DFT results

At the DFT-LDA level, the (110) surface of La3Ni4Si2 (C2/m) (14.9 Å film) (remark: doubtful: it includes the strain energy of another functional's geometry) shows a surface energy per unit area of 1.50 J m⁻². According to TASK, BeCuGaSe3(010) surface (Cm) (d_slab = 7.7 Å) has a valence band maximum below the vacuum level of 5.21 eV. According to r²SCAN+D3(BJ), ZrTaNb4W2S16 (Amm2) has a volume of 19.5 Å³/atom. According to DFT (PBEsol), SrCa3SiGe (Pm) has a formation enthalpy of -0.55 eV/atom. At the DFT (r2SCAN) level, Mg2Zn3S4O (C2) shows a hole effective mass (harmonic mean over directions) of 0.611 m_0, a G_VRH of 30.84 GPa, a Young's modulus E in the Hill approximation of 81.95 GPa, an alloy formation enthalpy from the C2 parent compounds Mg2Zn3O5 and Mg2Zn3S5 of 22.53 meV atom⁻¹, a Poisson's ratio (Hill) of 0.329 and a speed of sound (longitudinal, polycrystalline) of 5.886 km/s. At the DFT (PBEsol) level, CaBiS2Br (C2/m) shows a me* of 0.36 m_0. According to PET-OMat-S (machine-learned potential), substitutional hafnium (Hf_Co) in face-centered cubic Co (1/27 substitution) has a substitution energy of -0.06 eV. According to hybrid DFT (HSE06), the (11-20) surface of NaLi4NBr2 (R-3m) (5.7 Å film) has a mean nearest-neighbor separation of 2.189 angstrom, a slab thickness between the outermost nuclei of 5.141 angstrom and a minimum atomic pair distance r_min of 1.833 angstrom. According to PBEsol+DMFT, Ti2Nb2CN3 (P4/mmm) has a largest local d moment surviving at long times in the paramagnet of 0.138 μB, a largest unscreened (instantaneous) d-shell local moment of 1.604 μB and an effective mass enhancement of 1.145. At the DFT (r2SCAN) level, La2Ru2Al (Immm) shows an a-axis length of 4.010 angstrom, a b of 6.137 angstrom and a unit-cell edge length c of 8.909 angstrom. At the hybrid DFT (HSE06) level, Na3Ba3PBi2(10-10) surface (P-62m) (d_slab = 21.7 Å) shows a computed Eg^dir of 0.714 eV. According to PET-OMat-S (machine-learned potential), the (10-10) surface of MoPt5 (P-62m) (4.1 Å film) has a surface energy per unit area of 2.02 J m⁻². At the r²SCAN+SOC level, the (010) surface of Zn3S2Te (Imm2) (11.9 Å film) shows an electron affinity χ of 3.49 eV. At the rVV10 level, Sn2Se3 (R-3m) shows a compression modulus of 41 GPa. At the DFT (PBEsol) level, a neutral hydrogen interstitial (H_i) in YCuS2 (P2_1/c) (32 atoms/cell) shows a net magnetic moment of the simulation cell (spin only) of 0.990 μB and a maximum local spin moment of 0.145 μB. At the DFT (PBEsol) level, Nb3Cr (Fm-3m) shows a volume of 15.9 Å³/atom. At the MS-PBEl level, Ti3Sb(101) surface (I4/mcm) (d_slab = 11.6 Å) (remark: doubtful: it includes the strain energy of another functional's geometry) shows a surface energy per unit area of 1.55 J m⁻². At the DFT (r2SCAN) level, Fe5Sb4 (I4/m) shows an electronic DOS in a window of about ±0.4 eV centered on the Fermi energy of 0.696 states/eV per atom, a degree of spin polarisation around EF of -36.59 % and a maximum local spin moment of 2.632 μB. At the DFT (r2SCAN) level, the (100) surface of Cd2SnGeAs4 (I-42m) (11.8 Å film) shows a mean nearest-neighbor separation of 2.538 angstrom, a slab thickness between the outermost nuclei of 11.93 angstrom and a minimum atomic pair distance r_min of 2.464 angstrom. According to DFT (r2SCAN), a zirconium atom occupying an aluminum lattice site (Zr_Al) (site 1 of 2) in SrAl4O7 (C2/c) (1/8 substitution) has a net magnetic moment of the simulation cell (spin only) of 1 μB. At the hybrid DFT (HSE06) level, GaAl4P2As3(11-20) surface (R3m) (d_slab = 7.9 Å) shows a valence band maximum below the vacuum level of 5.91 eV. At the DFT (PBEsol) level, a thin film exposing the (110) face of La3Ag2Zn (approximately 11 Å thick, {110} in cubic notation) shows an electronic DOS in a window of about ±0.2 eV centered on the Fermi energy of 1.082 states/eV per atom. According to DFT (PBEsol), Cr2TaNbF12 (I4/mmm) has a maximum local spin moment of 3.183 μB. According to rMS-RPBEl, ordered InP0.5Sb0.5(110) surface (I-42d) (d_slab = 4.4 Å) has a valence band maximum below the vacuum level of 5.01 eV. At the GFN1-xTB (tight binding) level, Ge4Si11C (Pm) shows an electronic DOS in a window of about ±0.4 eV centered on the Fermi energy of 0.138 states/eV per atom. At the DFT-LDA level, CaNbIr2Al(100) surface (I-4m2) (d_slab = 6.2 Å) shows an electronic DOS in a window of about ±0.2 eV centered on the Fermi energy of 0.753 states/eV per atom. According to DFT (r2SCAN), Ir substituting for Pt (site 1 of 3) in Sr2HfPt4Ge3 (C222) (1 in 12) has a substitution energy of 0.29 eV. At the SevenNet-l3i5+D3(BJ) (machine-learned potential) level, Cs2NaLaBr5Cl (I4mm) shows a volume of 37.5 Å³/atom. At the SevenNet-l3i5 (machine-learned potential) level, Te substituting for As in Li4BaAs2 (R-3m) (1 in 14) shows a substitution energy of -0.86 eV. According to r²SCAN-L, As2OS2 (P1) has a computed Eg^dir of 1.527 eV. According to hybrid DFT (HSE06), PbSnRu2O6 (R3) has an electronic DOS in a window of about ±0.4 eV centered on the Fermi energy of 0.149 states/eV per atom, a degree of spin polarisation around EF of -98.28 % and a maximum local spin moment of 0.959 μB. According to DFT (r2SCAN), a mercury atom occupying a gold lattice site (Hg_Au) (site 2 of 2) in Au3Cu (Pmmn) (1/24 substitution) has a substitution energy of 0.26 eV.